Calculated properties

We ran r2SCAN on r2SCAN+rVV10 geometries on a Ta atom (bonded to 5 N, and to O of the surface) of intact adsorbed Ta(NMe2)5 on pristine surface of amorphous InGaZnO4 (surface coverage 0.86 nm⁻²) (remark: one small patch, and a learned potential made the glass; partly dissociated, with a bond stretched by over 18%; at best metastable, as a reacted form is lower; a bond of the surface opens) and found that its Bader effective charge of tantalum in the ground state is 2.64 e, its net Bader charge of the core-ionized tantalum atom, core-hole charge included is 2.38 e and its adsorbate Bader electron gain in the core-hole state (overstates charge transfer) is 0.30.

We ran r2SCAN on r2SCAN+rVV10 geometries on a surface Ta atom (bonded to 5 N, and to Cl of the adsorbate; 0.6 Å below the adsorbate-free surface's top heavy atom) beside reacted Cl2 (split into 2 × Cl (on Ta)) on bare cubic TaN(100), distorted (coverage 0.65 per nm²) (remark: the thin slab distorts; the surface is metastable, as it has a lower form; other products may be lower) and found that its Bader effective charge of tantalum in the ground state is 1.83 e and its net Bader charge of the core-ionized tantalum atom, core-hole charge included is 1.31 e.

When single Ta atom on suspended single-layer InSe with one V_Se in the top face (as adsorbed, incident from above) is calculated with r2SCAN+rVV10, the Bader charge of Ta is 0.99 e, the Hirshfeld atomic spin moment, Ta is 0.92 Bohr magnetons, the total magnetic moment is 1 Bohr magnetons, the closest Ta–Se distance is 2.46 angstrom and the closest Ta–In distance is 2.80 angstrom.

We ran r²SCAN on the point defect Ta_Al in tetragonal TiAl3 (I4/mmm) (lowest-energy inequivalent site) and found that its Bader charge on Ta is -0.57 e, its Ta site moment, m(Ta) is 0.0 Bohr magnetons, its V_rel is 3.2 Å3, its nearest Ta–Ti separation is 2.77 angstrom and its nearest Ta–Al separation is 2.87 angstrom.

We ran r2SCAN+rVV10 on one Ta atom on free-standing monolayer 1H-MoS2 with one Mo vacancy (where it lands) and found that its Bader charge of Ta is 1.88 e, its Hirshfeld atomic spin moment, Ta is 0.10 Bohr magnetons, its total magnetic moment is 1 Bohr magnetons, its closest Ta–S distance is 2.42 angstrom and its closest Ta–Mo distance is 3.17 angstrom.

We ran r²SCAN on the point defect Ta_Si in tetragonal MoSi2 (I4/mmm) and found that its Bader charge on Ta is 1.04 e, its Ta site moment, m(Ta) is 0.0 Bohr magnetons, its V_rel is 8.8 Å3, its nearest Ta–Mo separation is 2.64 angstrom and its nearest Ta–Si separation is 2.65 angstrom.

We ran r2SCAN+rVV10 on an isolated Ta atom on suspended single-layer h-BN with a V_B defect whose 3 nearest-neighbour atoms are replaced by O (adsorbed state, relaxed) and found that its Bader charge of Ta is 0.66 e, its Hirshfeld atomic spin moment, Ta is 2.66 Bohr magnetons, its total magnetic moment is 3 Bohr magnetons, its closest Ta–O distance is 2.21 angstrom and its closest Ta–B distance is 2.32 angstrom.

When a Ta atom (bonded to 4 N) of gaseous (tert-butylimido)tris(diethylamido)tantalum (Ta(NtBu)(NEt2)3) (single molecule in vacuum) is calculated with r2SCAN on r2SCAN+rVV10 geometries, the Bader effective charge of tantalum in the ground state is 2.40 e and the net Bader charge of the core-ionized tantalum atom, core-hole charge included is 2.16 e.

When interstitial Ta in amorphous WSi2 (initially placed in the largest voids and relaxed, averaged over sites) is calculated with r²SCAN (remark: a learned potential made the glass), the Bader charge of Ta at rest is 0.98 e, the atomic volume of Ta at its relaxed site from Bader analysis is 14.4 Å3, the magnetic moment on Ta at its relaxed site is 0.0 Bohr magnetons and the shortest Ta–X distance (X = any atom), relaxed geometry is 2.50 angstrom.

When a Ta atom (bonded to 1 O at 2.11 Å, 5 N at 2.21 to 2.33 Å and 1 Ta at 2.73 Å; in the electrode's outer plane) in a stack of amorphous Al2O3 between TaN(001) electrodes with 4.8 more O per nm² is calculated with r²SCAN (remark: one small model of the interface; the stack has a lower, rebuilt form), the Bader atomic charge Q_B(Ta) in the electronic ground state is 1.82 e.

We ran r2SCAN on r2SCAN+rVV10 geometries on a surface Ta atom (bonded to H and 10 Ta, and to O of the adsorbate; level with the adsorbate-free surface's top heavy atom) beside reacted MeOH (split into CH3O (on Ta) and H (on Ta)) on bare Ta(110) (coverage 0.81 per nm²) (remark: other products may be lower) and found that its Bader effective charge of tantalum in the ground state is 0.39 e and its net Bader charge of the core-ionized tantalum atom, core-hole charge included is -0.31 e.

We ran r²SCAN on the point defect Ta_Sc in cubic Al3Sc (Pm-3m) and found that its Bader charge on Ta is -0.63 e, its Ta site moment, m(Ta) is 0.0 Bohr magnetons, its V_rel is -7.6 Å3 and its nearest Ta–Al separation is 2.86 angstrom.

When a Ta atom (in C8H24N4Ta; bonded to 4 N, and to O of the surface) of reacted Ta(NMe2)5 (split into C8H24N4Ta (on O) and C2H6N (on Si)) on dried amorphous SiO2, with strained, exposed Si and 1.4 free OH per nm² (coverage 0.69 per nm²) is calculated with r2SCAN on r2SCAN+rVV10 geometries (remark: one small patch, and a learned potential made the glass; the surface is metastable, as it has a lower form; other products may be lower), the Bader effective charge of tantalum in the ground state is 2.59 e, the net Bader charge of the core-ionized tantalum atom, core-hole charge included is 2.32 e and the adsorbate Bader electron gain in the core-hole state (overstates charge transfer) is 0.19.

We ran r²SCAN on Ta_Au at the (111) intrinsic stacking fault in cubic Au (Fm-3m) and found that its net atomic charge of Ta from Bader analysis, site nearest the fault plane is 1.73 e, its d_min(Ta–X) at the site nearest the fault plane, X = any neighboring atom is 2.87 angstrom, its Q_Bader(Ta), far from the fault is 1.72 e, its distance between Ta and its closest neighboring atom, far from the fault is 2.869 angstrom and its relaxation volume far from the fault is 0.0 Å3.

When the point defect Ta_Mo in tetragonal Mo2N (I41/amd) is calculated with r²SCAN, the Bader charge on Ta is 1.33 e, the Ta site moment, m(Ta) is 0.0 Bohr magnetons, the V_rel is 1.5 Å3 and the nearest Ta–N separation is 2.10 angstrom.

When Ta_Pt at the (111) intrinsic stacking fault in cubic Pt (Fm-3m) is calculated with r²SCAN, the net atomic charge of Ta from Bader analysis, site nearest the fault plane is 1.92 e, the d_min(Ta–X) at the site nearest the fault plane, X = any neighboring atom is 2.758 angstrom, the Q_Bader(Ta), far from the fault is 1.92 e, the distance between Ta and its closest neighboring atom, far from the fault is 2.75 angstrom and the relaxation volume far from the fault is 1.5 Å3.

We ran r²SCAN on the point defect Ta_i in 4H-SiC (P63mc) (4H polytype, charge -1, atom: Ta with 6 C at 2.21 to 2.38 Å and 6 Si at 2.27 to 2.41 Å, part of the defect) and found that its ground-state partial charge on tantalum from Bader analysis is 0.35 e.

We ran r2SCAN on r2SCAN+rVV10 geometries on a Ta atom (bonded to 5 Cl, and to Al of the surface) of intact adsorbed TaCl5 on bare RuAl (110) substrate (surface coverage 1.00 nm⁻²) (remark: at best metastable, as a reacted form is lower) and found that its Bader effective charge of tantalum in the ground state is 1.86 e, its net Bader charge of the core-ionized tantalum atom, core-hole charge included is 1.30 e and its adsorbate Bader electron gain in the core-hole state (overstates charge transfer) is 1.27.

When the point defect Ta_Ni in cubic NiAl (Pm-3m) is calculated with r²SCAN, the Bader charge on Ta is -1.58 e, the Ta site moment, m(Ta) is 0.71 Bohr magnetons, the V_rel is 12.5 Å3, the nearest Ta–Al separation is 2.61 angstrom and the nearest Ta–Ni separation is 2.85 angstrom.

We ran r²SCAN on Ta_Ru substitutional defect in amorphous Ru37Ta37N26 (average over sites) (remark: a learned potential made the glass) and found that its Bader charge of Ta is 1.10 e, its atoms-in-molecules (AIM) volume of Ta is 14.1 Å3, its magnetic moment of the tantalum atom, m(Ta) is 0.0 Bohr magnetons and its first-neighbour distance of the Ta atom is 2.29 angstrom.

When Ta substituting for Ag at the unstable stacking fault for 1/6[11-2] slip on (111) in cubic Ag (Fm-3m) is calculated with r²SCAN, the net atomic charge of Ta from Bader analysis, site nearest the fault plane is 1.18 e, the d_min(Ta–X) at the site nearest the fault plane, X = any neighboring atom is 2.821 angstrom, the Q_Bader(Ta), far from the fault is 1.18 e, the distance between Ta and its closest neighboring atom, far from the fault is 2.887 angstrom and the relaxation volume far from the fault is 0.1 Å3.

When tantalum diffusion via vacancies in tetragonal CuAl2 (I4/mcm) (on the Al sublattice, in a pair with one Al vacancy) is calculated with r²SCAN, the net atomic charge of Ta from Bader analysis, lowest-energy state is 0.45 e, the magnetic moment of Ta in the lowest-energy state is 0.0 Bohr magnetons, the defect-induced volume change upon relaxation, lowest-energy state is -11.7 Å3, the nearest tantalum-aluminum separation in the lowest-energy state is 2.81 angstrom and the nearest tantalum-copper separation in the lowest-energy state is 3.03 angstrom.

We ran r²SCAN on an extra Ta atom in amorphous W4N (relaxed from the largest voids, mean over sites) (remark: a learned potential made the glass) and found that its Bader charge of Ta at rest is 1.28 e, its atomic volume of Ta at its relaxed site from Bader analysis is 13.3 Å3, its magnetic moment on Ta at its relaxed site is 0.0 Bohr magnetons and its shortest Ta–X distance (X = any atom), relaxed geometry is 2.21 angstrom.

When interstitial Ta in amorphous TaN (initially placed in the largest voids and relaxed, averaged over sites) is calculated with r²SCAN (remark: a learned potential made the glass), the net atomic charge of Ta from Bader analysis, saddle point of the easiest hop is 1.52 e, the volume assigned to tantalum by Bader partitioning at the transition state of the lowest-activation-energy hop is 14.1 Å3, the μ(Ta) at the saddle point, lowest-barrier hop is 0.0 Bohr magnetons and the d_NN(Ta) at the saddle point of the lowest-barrier hop is 1.99 angstrom.